Calculated properties

Formula  Space group  Method  Mixing enthalpy with respect to Imma CuInSnSe4 and Imma AgInSnSe4 [meV atom⁻¹]
CuAgIn2Sn2Se8  Imm2, #44  r2SCAN  6.739